First-principles data

Within r2SCAN, K4Ti3S14 in C2/c is found to have a minimum S–S interatomic distance of 2.07 Å, a nearest-neighbour Ti–S distance of 2.29 Å and a nearest-neighbour K–S distance of 3.14 Å.